First-principles data

1. LiScPtSn (space group No. 216): r²SCAN calculated smallest direct gap 1.543 eV
2. AgBS2 (space group C2/c): MS1 mean electron mass 0.81 electron masses